First-principles data

According to RPA@PBEsol//r²SCAN+rVV10, pyridine adsorbed on bare monoclinic HfO2(001) (coverage 0.95 per nm², intact) (remark: not checked against measurements; the surface is metastable, as it has a lower form; a bond of the surface opens) has an adsorbate binding energy Eb (more negative = stronger binding) of -2.09 eV.